Simulation summary

We ran LAK on r²SCAN geometries on an O atom (bonded to 1 In, 1 Ga and 2 Zn; 3.61 Å from the defect) at interstitial H (charge -1; as a hydroxyl; nearest metals Ga at 2.5 Å, Ga at 2.7 Å, In at 2.7 Å, Ga at 3.3 Å and Zn at 3.3 Å) in low-density amorphous InGaZnO4 (5.24 g/cm³) (remark: such values missed their lab check; a learned potential made the glass; metals trap two of the electrons, and in HSE06 such forms are almost never as stable as charge +1; includes a lasting rearrangement of the glass) and found that its ¹⁷O quadrupole coupling C_Q (eQV_zz/h) is 2.31 MHz.